Calculated properties

Calculations on the reaction O-Hf(C5H5)(NMe2)2* + H2S → O-Hf(C5H5)(NMe2)(SH)* + HNMe2 (co-reactant's ligand exchange; following O-H* + HfCp(NMe2)3 → O-Hf(C5H5)(NMe2)2* + HNMe2; the grafted Hf is bonded to one O of the surface) on alpha-cristobalite SiO2 (101) surface, single silanol coverage 4.9 /nm² (surface cell area 1.63 nm²) with transition-state theory on r²SCAN+rVV10 (remark: this method missed its lab check on barriers; a lower path may exist) yield a log rate (base 10, s⁻¹ per free site) with the gas at 1 Torr as the initial state, at 100 °C of -0.1, a log rate (base 10, s⁻¹ per free site) with the gas at 1 Torr as the initial state, at 200 °C of 0.5, a log rate (base 10, s⁻¹ per free site) with the gas at 1 Torr as the initial state, at 300 °C of 1.0, a log rate (base 10, s⁻¹ per free site) with the gas at 1 Torr as the initial state, at 400 °C of 1.3, a log10[k(100 °C)/s⁻¹], starting from the adsorbed state of 4.9 and a log10[k(200 °C)/s⁻¹], starting from the adsorbed state of 6.6.